DFT results

| crystal | space group | case | functional | remark | result |
|---|---|---|---|---|---|
| Mn2CoRhZn4 | No. 123 | (1+1) SL | PBEsol | - | bulk modulus 147 GPa |
| L12 VIr3 | - | - | HSE06 | - | calculated VBM–CBM gap 0.00 eV |
| Re2AlGaSi2 | No. 99 | (1+1) SL | r2SCAN-L | - | conduction-band effective mass 0.54 mₑ |
| CrZrTaC3 | No. 44 | - | PBEsol | - | density of states within about 0.4 eV of the Fermi energy 0.464 states/eV per atom; spin polarisation of the electronic states near the Fermi level 37.71 %; maximum local spin moment 1.917 μB |
| Li2SiTe3 | No. 44 | - | HSE06 | - | cell length a 4.177 Å; cell length b 13.04 Å; unit-cell parameter c 6.455 Å; ρ_calc 4.013 g/cm^3; nearest-neighbor distance averaged over all atoms 2.566 Å; mean interatomic distance between silicon and its 4 nearest neighbouring atoms 2.547 Å |
| Sn2Cd2SeSTe2 | No. 6 | - | r2SCAN+rVV10 | - | mean interatomic distance between cadmium and its 3 nearest neighbouring atoms 2.840 Å |
| Y3ZnN | No. 221 | - | HSE06 | - | density of states within about 0.4 eV of the Fermi energy 0.615 states/eV per atom |
| Mg4La6GaSn | No. 65 | (1+1) SL | SevenNet-l3i5 (machine-learned potential) | - | bulk modulus 37 GPa |
| WSTe | - | sheet, bilayer, parallel stacking, S over Te | rev-vdW-DF2 | doubtful | VBM depth below vacuum 3.36 eV |
| MgRu2CoC | P4/mmm | - | r2SCAN | - | mean atomic volume 12.2 Å3/atom |
| marcasite-type ruthenium dinitride | - | - | PBEsol+SOC | doubtful: it includes the strain energy of another functional's geometry | ΔE_f 0.14 eV atom⁻¹ |
| NbTaGa | P63/mmc | - | SevenNet-0 (machine-learned potential) | - | C44 16.75 GPa; largest normal-mode wavenumber at the simulation cell's Brillouin-zone center 218.3 1/cm; ν (Hill average) 0.434; speed of sound (longitudinal, polycrystalline) 4.223 km/s; polycrystalline transverse sound velocity 1.437 km/s; Θ_D (elastic) 188.6 K |
| SrLi2O2 | No. 141 | - | HSE06 | - | mean atomic volume 13.6 Å3/atom |
| chalcopyrite magnesium germanium arsenide | - | - | r2SCAN | - | ΔE_f -0.37 eV atom⁻¹ |
| TaIr5 | No. 65 | - | SevenNet-0 (machine-learned potential) | - | bulk modulus 338 GPa |
| GeS2 | P42/nmc | - | HSE06+D3(BJ) | - | median optical transition energy 7.165 eV |
| HfAuIn | No. 216 | - | r2SCAN | - | bulk modulus 127 GPa |
| SrNiPdGaSi | P4/nmm | 1 + 1 superlattice | SevenNet-0 (machine-learned potential) | - | bulk modulus 88 GPa |
| Sc2NiRuGa2 | No. 51 | (1+1) SL | HISS | - | calculated VBM–CBM gap 0.00 eV |
| CoNiIr4Si4 | No. 164 | (1+1) SL | MACE-MPA-0 (machine-learned potential) | - | arithmetic mean of the Voigt and Reuss shear moduli 80.58 GPa; VRH Young's modulus 213.9 GPa; C11 311.9 GPa; C12 165.2 GPa; C13 133.6 GPa; C33 369.0 GPa |
| BaSrIn2Sn2H2 | No. 6 | (1+1) SL | SevenNet-l3i5 (machine-learned potential) | - | bulk modulus 32 GPa |
| V4MnCrAl2 | No. 47 | (2+2) SL | v2-sregTM | - | calculated VBM–CBM gap 0.00 eV |
| LiYbAg2P2 | No. 164 | - | LDA | - | density of states within about 0.4 eV of the Fermi energy 0.073 states/eV per atom |
| SrAlBi2 | No. 123 | - | PET-MAD-S 1.6 (machine-learned potential) | - | C44 21.79 GPa; largest normal-mode wavenumber at the simulation cell's Brillouin-zone center 151.0 1/cm; ν (Hill average) 0.329; speed of sound (longitudinal, polycrystalline) 2.855 km/s; polycrystalline transverse sound velocity 1.441 km/s; Θ_D (elastic) 155.9 K |